Calculated properties

| compound | space group | method | atomic volume [Å^3/atom] |
|---|---|---|---|
| MgMnF4 | C2/c | r2SCAN+U | 11.4 |